When B in an interstitial position in YAl3N4 (Cm, No. 8) (ordered alloy) is calculated with DD-RSH-CAM (remark: the guest may have taken a host atom's site), the distance from the B atom to its nearest neighbour, N (charge +3) is 1.59 Å.
We ran HSE on a B-on-N substitution in InAl7N8 (Cm, No. 8) (ordered compound, not a random alloy, Wyckoff site 2a, 4 × Al at d_avg = 1.94 Å) and found that its distance from the B atom to its nearest neighbour, N (charge +4) is 1.49 Å, its displacement of the B atom from the lattice site (charge +4) is 1.89 Å, its distance from the B atom to its nearest neighbour, Al (charge +1) is 2.20 Å, its displacement of the B atom from the lattice site (charge +1) is 0.06 Å, its distance from the B atom to its nearest neighbour, Al (charge 0) is 2.11 Å and its displacement of the B atom from the lattice site (charge 0) is 0.01 Å.
We ran r²SCAN on B in an interstitial position in anosovite-type tantalum(V) nitride and found that its distance from the B atom to its nearest neighbour, N (charge +3) is 1.47 Å.
When a B-on-Si substitution in silicon carbodiimide nitride (Si2CN4) (Aea2, No. 41) is calculated with DD-RSH-CAM, the distance from the B atom to its nearest neighbour, N (charge +1) is 1.50 Å, the displacement of the B atom from the lattice site (charge +1) is 0.10 Å, the distance from the B atom to its nearest neighbour, N (charge 0) is 1.48 Å, the displacement of the B atom from the lattice site (charge 0) is 0.69 Å, the distance from the B atom to its nearest neighbour, N (charge -1) is 1.57 Å and the displacement of the B atom from the lattice site (charge -1) is 0.06 Å.
When B in an interstitial position in wurtzite indium nitride (P6_3mc, No. 186) is calculated with HSE, the distance from the B atom to its nearest neighbour, N (charge +3) is 1.51 Å.
When a B-on-N substitution in ScAl7N8 (Cm, No. 8) (ordered compound, not a random alloy, Wyckoff site 2a, 4 × Al at d_avg = 1.94 Å) is calculated with r²SCAN, the distance from the B atom to its nearest neighbour, N (charge +4) is 1.48 Å, the displacement of the B atom from the lattice site (charge +4) is 1.91 Å, the distance from the B atom to its nearest neighbour, N (charge +3) is 1.41 Å and the displacement of the B atom from the lattice site (charge +3) is 0.74 Å.
When a B-on-Ga substitution in hexagonal gallium nitride is calculated with HSE, the distance from the B atom to its nearest neighbour, N (charge 0) is 1.66 Å and the displacement of the B atom from the lattice site (charge 0) is 0.01 Å.
We ran HSE on a B-on-Si substitution in α-silicon nitride (6c Wyckoff site, 4 N neighbors, mean distance 1.73 Å) and found that its distance from the B atom to its nearest neighbour, N (charge 0) is 1.58 Å and its displacement of the B atom from the lattice site (charge 0) is 0.08 Å.